Computed values

Formula & Symmetry & System & Functional & DC dielectric constant specified in the AMSET settings & Effective energy of the polar optical phonons [meV] \\
\hline
MgBe3Te4 & Pm & temperature: 300, carriers: holes, doping: 19 & phonons at Γ and the response to a field (r2SCAN+rVV10) & 8.2 & 45 \\
Ba₄Bi₂O & I4mm & - & phonons at Γ and the response to a field (r2SCAN+rVV10) & 22.3 & 18 \\